Calculated properties

crystal; space group; system; expt.; functional; remark; ionization potential [eV]
hexagonal BN; P-6m2; sheet, 1 layer thick; -; HSE06 hybrid DFT; -; 6.6
cubic AsGa; -; (110) surface, 16.3 Å slab; ionisation energy = 5.5 eV (zinc blende, single crystal, (110) face, cleaved in UHV); WC; -; 4.8
trigonal GaInSeTe; P3m1; sheet, 1 layer thick; -; DFT-LDA; doubtful; 6.1
HP3-S2Si; -; (110) surface, 11.7 Å slab; -; GGA-PBEsol; -; 6.7
TiSnS4; Imma; (110) surface, 10.0 Å film; -; GGA-PBEsol; -; 6.2
LaNbO4; I41/a; (001) surface, 11.5 Å film; -; GGA-PBEsol; -; 6.9
InGaSb2; P3m1; (11-20) surface, 6.7 Å film; -; HSEsol; -; 5.3
rhombohedral GaAlP2 (gallium aluminum phosphide); R3m; (11-20) surface, 5.8 Å slab; -; GGA-PBEsol; -; 5.6
orthorhombic AlClO; Pmmn; sheet, 1 layer thick; -; PBEsol+D3; -; 7.8
α-NaFeO2-type BiKS2; -; (11-20) surface, 6.2 Å slab; -; HSE06@PBE; -; 4.7
monoclinic Bi2BrI5; Cm; sheet, 2 monolayers; -; r²SCAN+rVV10; doubtful; 6.8
SnGe3; P3m1; (11-20) surface, 4.2 Å film, hydrogen-capped; -; r2SCAN meta-GGA; -; 5.5
trigonal GaAlN2 (gallium aluminum nitride); P3m1; (11-20) surface, 6.3 Å slab; -; RPBE; -; 5.7
Pb3Se2SnTe2; -; sheet; -; SCAN; doubtful; 4.2
w-InN; -; (10-10) surface, 6.1 Å slab; -; GGA-PBE; -; 5.1
BiSb3Se6; -; sheet; -; HSE06@PBE; -; 5.7